{"compound": "Mn2Rh2Co2AlGa", "space_group": "P-4m2", "system": "1 + 1 superlattice", "method": "LDA", "calculated band gap [eV]": 0.00}
{"compound": "Nb4FeCu", "space_group": "P4/nbm", "system": "1 + 1 superlattice", "method": "LDA", "calculated band gap [eV]": 0.00}
{"compound": "TaFe2Ni2Zn", "space_group": "P-4m2", "system": "2 + 2 superlattice", "method": "HISS", "calculated band gap [eV]": 0.00}
{"compound": "Cs2CAs2", "space_group": "C2/m", "method": "HSE06", "calculated band gap [eV]": 1.98}
{"compound": "TaMoCu3Ni3", "space_group": "P-6m2", "system": "1 + 1 superlattice", "method": "PBEsol", "calculated band gap [eV]": 0.00}
{"compound": "LaAu4In", "space_group": "F-43m", "method": "r2SCAN", "calculated band gap [eV]": 0.00}
{"compound": "TiTaMoCo", "space_group": "Imm2", "method": "r2SCAN", "calculated band gap [eV]": 0.00}
{"compound": "LaAg2Pb2", "space_group": "I4/mmm", "method": "r2SCAN", "calculated band gap [eV]": 0.00}